Calculated properties

At the r²SCAN on HSE06 geometries level, a Mg–H defect pair (Mg<sub>Si</sub>–H<sub>i</sub>) in α-quartz silicon dioxide (charge 0, spin 1/2, about C1 symmetry, nucleus: Mg with 4 O at 1.80 to 1.99 Å, part of the defect, 1.89 Å from the atom with the most spin) shows an e²qQ/h for ²⁵Mg of -20.4 MHz and a spin density integrated over the atom's Voronoi cell of -0.008 electrons.
At the r²SCAN on HSE06 geometries level, a vacancy of O next to a vacancy of O in MgO (space group Fm-3m) (charge +1, spin 1/2, about D2h symmetry, nucleus: Mg with 4 O at 2.05 to 2.11 Å, 3.03 Å from the atom with the most spin, mean of 2 alike) shows an e²qQ/h for ²⁵Mg of 4.51 MHz and a spin density integrated over the atom's Voronoi cell of 0.039 electrons.